DFT results

| Crystal | Symmetry | Theory | Average volume per atom [Å3/atom] |
|---|---|---|---|
| Sr2CuAsTe | P6_3/mmc | r2SCAN | 27.8 |